Ca2O3Sc(001) (Immm, orthorhombic), 4.9 Å film by r²SCAN => calculated electronic band gap 0.00 eV
Ga5IrZr3(10-10) (P-62m, hexagonal), 11.5 Å film by r²SCAN => mean density of states in a window of roughly ±0.2 eV centred on EF 0.241 states/eV per atom
CdO2Zn (Cm, monoclinic), neutral vacant O site (VO) (site 7 of 8), 32-atom cell, from the pure elements by r²SCAN => defect formation energy 2.53 eV
Al6Ga2N7P (P3m1, trigonal) by HSE06 => mean density of states in a window of roughly ±0.4 eV centred on EF 0.045 states/eV per atom
C2GeSi (Cm, monoclinic) by GGA-PBEsol => volume per atom 11.1 Å³/atom
Cl6IrLiNa2 (R3, rhombohedral), neutral vacant Li site (VLi), 40-atom cell, from the pure elements by r²SCAN => defect formation energy 3.81 eV
NaLi2Sb (Fm-3m), (110) surface, 12.0 Å film by HISS+SOC => calculated minimum vertical band gap 1.294 eV
La2Pd6Zn (P-3m1, trigonal) by GGA-PBEsol => mean density of states in a window of roughly ±0.2 eV centred on EF 0.252 states/eV per atom, GH 34.26 GPa, Hill-averaged Young's modulus 94.04 GPa, elastic stiffness c11 195.5 GPa, elastic stiffness c12 88.01 GPa, elastic stiffness c13 96.96 GPa
Al8Cu2MoW (P312, trigonal), Ga dopant on an Al site (GaAl) (next to 6 Al, 3 Cu and 3 W), 1 in 24 by HSEsol => mean density of states in a window of roughly ±0.4 eV centred on EF 0.422 states/eV per atom
AlAs3Ga4Sb2 (R3m, rhombohedral) by GGA-PBEsol => incompressibility 60 GPa
Al6Co2Ni3Rh (Amm2, orthorhombic), Fe dopant on a Co site (FeCo) (site 2 of 2), 1 in 4 by r2SCAN+rVV10 => ΔE_sub 0.52 eV
Au3Bi2In2(110) (C2/m, monoclinic), 12.2 Å film by HSE06 => calculated electronic band gap 0.00 eV
Cu6GeSe8Ti (I-4m2, tetragonal) by HSEsol => mean density of states in a window of roughly ±0.4 eV centred on EF 0.467 states/eV per atom
Au2Nb (P6/mmm, hexagonal) by GGA-PBEsol => mean density of states in a window of roughly ±0.4 eV centred on EF 0.371 states/eV per atom
BaCuMg(100) (P4/nmm, tetragonal), 10.8 Å film by SG4 => E_vac − EF 2.80 eV
Ag5Cu(010) (Cm, monoclinic), 4.2 Å film by HSE06 (remark: doubtful) => mean density of states in a window of roughly ±0.2 eV centred on EF 0.196 states/eV per atom